{"compound": "tetragonal PdZrSc2", "space_group": "P4/mmm, #123", "system": "(110) face, thickness t = 4.6 Å", "method": "HISS", "average DOS within approximately ±0.2 eV of the Fermi level [states/eV per atom]": 0.965}
{"compound": "rhombohedral SnHfS2", "space_group": "R-3m, #166", "system": "(11-20) face, thickness t = 13.9 Å", "method": "HSE06", "average DOS within approximately ±0.2 eV of the Fermi level [states/eV per atom]": 0.407}
{"compound": "cubic CuBaSi", "space_group": "P2_13, #198", "system": "(001) face, thickness t = 13.1 Å", "method": "PBEsol", "E_surf [J m-2]": 0.85}
{"compound": "cubic RhRuNbSc", "space_group": "F-43m, #216", "system": "(110) face, thickness t = 6.7 Å", "method": "r2SCAN+D3(BJ)-ATM", "average DOS within approximately ±0.2 eV of the Fermi level [states/eV per atom]": 0.662}
{"compound": "skippenite (Bi2Se2Te)", "space_group": "R-3m", "system": "Er substituting for Bi, 1 in 14", "method": "rVV10", "net magnetic moment of the simulation cell (spin only) [Bohr magnetons]": 2.99, "maximum site-projected spin moment [Bohr magnetons]": 2.703}
{"compound": "monoclinic GaBaF5", "space_group": "C2/c, #15", "method": "r2SCAN", "average electron effective mass [m₀]": 0.58}
{"compound": "cubic WO3", "system": "Au-on-W substitution (AuW), 1 in every 8 substituted", "method": "r2SCAN", "substitution energy E_sub [eV]": 12.41}
{"compound": "Fe3Co2Pt7Ni2", "space_group": "P4/mmm", "method": "PET-OMat-S (machine-learned potential)", "modulus of rigidity (Hill average) [GPa]": 89.08, "modulus of elasticity (Hill average) [GPa]": 226.9, "elastic stiffness coefficient c11 [GPa]": 322.2, "elastic stiffness coefficient c12 [GPa]": 52.53, "elastic stiffness coefficient c13 [GPa]": 125.3, "elastic stiffness coefficient c33 [GPa]": 254.2}